clean Si(111)-2×2 with adatoms, gain peak (mostly the symmetric B-H stretch of BH2 bonded to Si) in the infrared difference spectrum (after less before, reacting groups only, field normal to the surface, 20 cm-1 line width) of the step BH3(g) → BH2* + H* (at an adatom and the nearest rest atom (bare Si and bare Si)), cell area 1.5 nm² / r2SCAN+rVV10 (remark: the product may have lower forms) / harmonic wavenumber 2557 cm-1